Compound	Symmetry	Functional	Shortest Cl–Cl distance [Å]	First-neighbor distance r(Br–Cl) [Å]	Shortest Br–Br distance [Å]	First-neighbor distance r(Cs–Cl) [Å]
monoclinic Cs2Br5Cl12	C2/m, no. 12	r2SCAN+rVV10	2.08	2.34	2.48	3.52